DFT results

Q: What does MACE-MPA-0 (machine-learned potential) give for Vac<sub>Ge</sub><sup>0</sup> (site 1 of 2) in 4H-GeC (32-atom host supercell, Ge-rich regime)?
A: The formation energy is 4.86 eV.

Q: What does HSE give for a (001)-oriented surface of SrAg<sub>2</sub>Te<sub>2</sub> (C2/c) (slab thickness = 13.5 Å)?
A: The computed smallest direct gap is 1.668 eV.

Task: estimate the SCAN+rVV10 result for the (010) surface of Sc4GaN5 (Immm) (4.5 Å film) (remark: doubtful: it includes the strain energy of another functional's geometry).
Answer: surface energy 1.34 J/m2

Task: estimate the OFR2 result for Ti<sub>2</sub>NbC (C2/m).
Answer: computed band gap 0.00 eV

Task: estimate the r2SCAN+D3(BJ) result for Sn<sub>3</sub>S<sub>4</sub>Se<sub>2</sub> (P3m1).
Answer: formation energy -0.54 eV/atom

Q: What does GGA-PBEsol give for B<sub>C</sub> (next to 2 Hf and 4 Zr) in HfZr<sub>6</sub>C<sub>2</sub>N<sub>5</sub> (Imm2) (sublattice concentration 1/4)?
A: The density of states within about 0.4 eV of the Fermi level is 0.270 states/eV per atom.

Task: estimate the vdW-DF3-opt1 result for ordered Al<sub>0.5</sub>In<sub>0.25</sub>Ga<sub>0.25</sub>P<sub>0.75</sub>Sb<sub>0.25</sub> (Amm2).
Answer: mean electron effective mass 0.15 m_e

Task: estimate the r²SCAN result for a (0001)-oriented surface of Fe<sub>2</sub>Ni<sub>7</sub> (P-31m) (slab thickness = 12.0 Å).
Answer: work function 4.89 eV

Q: What does r²SCAN give for Vac<sub>Al</sub><sup>0</sup> in YScPt<sub>4</sub>Al<sub>2</sub> (P-6m2) (32 atoms per supercell, pure elements as reference) (remark: doubtful)?
A: The formation energy is 2.92 eV.

Q: What does GGA-PBEsol give for a (11-20)-oriented surface of RuIrNi<sub>2</sub>Al<sub>4</sub> (R-3m) (slab thickness = 8.3 Å)?
A: The surface energy is 1.88 J/m2.

Q: What does r2SCAN+SOC give for a (100)-oriented surface of SrScSb (P4/nmm) (slab thickness = 6.8 Å)?
A: The work function is 3.25 eV.

Q: What does AM05 give for Pt4CoCuAl6 (I4/mmm) (remark: doubtful: it includes the strain energy of another functional's geometry)?
A: The formation energy is -0.74 eV/atom.

Task: estimate the r²SCAN result for Vac<sub>As</sub><sup>0</sup> in a sheet of Sb<sub>2</sub>AsS<sub>2</sub> (30 atoms per supercell, pure elements as reference).
Answer: formation energy 1.55 eV

Task: estimate the r²SCAN result for Zn<sub>Mo</sub> in scheelite-type CaMoO<sub>4</sub> (I4<sub>1</sub>/a) (sublattice concentration 1/4).
Answer: substitution energy 10.55 eV

Task: estimate the GGA-PBEsol result for Vac<sub>Se</sub><sup>0</sup> (next to 2 Bi, 2 Se and 3 Sr) in SrAuBiSe<sub>3</sub> (P2<sub>1</sub>/m) (24-atom simulation cell).
Answer: computed gap between filled and empty levels 0.000 eV

Q: What does vdW-DF-cx give for La<sub>2</sub>YSbP (Pmc2<sub>1</sub>) (remark: doubtful: it includes the strain energy of another functional's geometry)?
A: The energy of mixing from La2YSb2 and La2YP2 in the P4/mbm structure is 27.43 meV/atom.

Q: What does SOGGA give for MgAc<sub>2</sub>O<sub>4</sub> (I4/mmm)?
A: The mean electronic relative permittivity is 4.697, the long-wavelength refractive index (mean over directions) is 2.167 and the birefringence (extraordinary less ordinary index) is 0.051.

Q: What does PET-MAD-S 1.6+D3(BJ) (machine-learned potential) give for CsRbLiSb (P2<sub>1</sub>/m)?
A: The transverse speed of sound in a polycrystal is 1.417 km/s and the elastic Debye temperature is 137.5 K.

Task: estimate the DFT-LDA result for Ge<sub>i</sub><sup>0</sup> in La<sub>6</sub>GeAs<sub>3</sub>S<sub>2</sub> (P-1) (36 atoms per supercell, pure elements as reference) (remark: doubtful: it includes the strain energy of another functional's geometry).
Answer: formation energy 0.95 eV

Task: estimate the GGA-PBEsol result for a neutral Ti-on-Ru antisite (next to 8 Ru and 4 Ti) in TiNbRu6 (P4/mmm) (32-atom cell, from the pure elements).
Answer: formation energy -0.66 eV

Task: estimate the AM05 result for ordered Ga<sub>0.8</sub>Al<sub>0.2</sub>P (R3m).
Answer: hole mass (harmonic mean over directions) 0.228 m_e

Task: estimate the GGA-PBEsol result for ordered Ag<sub>2</sub>Te<sub>0.5</sub>Se<sub>1.5</sub>S (Cm).
Answer: formation energy 0.01 eV/atom

Task: estimate the DFT-LDA result for a 2D sheet of Zr<sub>2</sub>VTe<sub>6</sub> (C2/m) (2L).
Answer: work function 5.28 eV

Q: What does HISS give for Sc4Rh8Zn2InGe (C2/m)?
A: The density of states within about 0.4 eV of the Fermi level is 0.166 states/eV per atom.

Q: What does r²SCAN give for ordered Cd<sub>0.2</sub>Mg<sub>0.6</sub>Zn<sub>0.2</sub>O (P1)?
A: The density is 4.357 g/cm³, the mean distance to the nearest neighbour is 1.990 Å, the lattice constant a is 4.675 Å, the lattice constant b is 5.689 Å, the lattice constant c is 5.697 Å and the mean distance from Zn to its 4 nearest neighbours is 1.991 Å.

Q: What does vdW-DF give for LaPt<sub>2</sub>Au<sub>2</sub> (Immm) (remark: doubtful: the cell and its end members may not have kept one structure)?
A: The energy of mixing from LaAu4 and LaPt4 in the I4/mmm structure is -37.47 meV/atom.

Task: estimate the r²SCAN result for Cd<sub>Cu</sub> (next to 3 Ag, 3 Co and 6 Cu) in CoAg<sub>2</sub>Cu (P3m1) (8.33% Cd doping) (remark: doubtful: the cells may differ in a second way, such as a distortion that only some of them made, so their differences needn't come from the stated change).
Answer: mean distance from the doped site to its 12 nearest neighbours 2.766 Å

Q: What does HISS give for Hf substituting for Ti (13-fold site) in ZrTi4Ir (C2/m) (1 in 24)?
A: The density of states within about 0.4 eV of the Fermi level is 0.537 states/eV per atom.

Q: What does MS-B86bl give for a neutral Ba interstitial in Ba4SrSn3O12 (Im-3m) (40-atom cell)?
A: The density of states within about 0.4 eV of the Fermi level is 0.581 states/eV per atom.

Task: estimate the r2SCAN+rVV10+SOC result for S<sub>As</sub> in chalcopyrite ZnSnAs<sub>2</sub> (sublattice concentration 1/16) (remark: doubtful: it includes the strain energy of another functional's geometry).
Answer: substitution energy 0.03 eV

Q: What does HISS give for a neutral Pt vacancy (site 1 of 5) in La2Pt8P (Cm) (33-atom cell)?
A: The density of states within about 0.4 eV of the Fermi level is 0.330 states/eV per atom.

Task: estimate the HSE result for AgAs<sub>2</sub> (P2<sub>1</sub>/c) (remark: doubtful: it includes the strain energy of another functional's geometry).
Answer: formation energy 0.00 eV/atom